Within PBEsol, the band of the skeletal bend at CH bonded to two C and Hf (mixed with the bend of CH bonded to two C and Hf; skeletal bend at Hf bonded to 10 C, Cl and O; the higher in wavenumber of 2 such; 4 modes per cell) at the reacting site after the step O-H* + HfCp2Cl2 → O-Hf(C5H5)2Cl* + HCl on hydroxylated α-cristobalite SiO2(101) (single silanols, 4.9 OH/nm²) (cell covering 1.6 square nanometres) (remark: not checked against measurements; the product may have lower forms) is found to have an IIR per cell (E ⊥ surface) of 1.6 km/mol.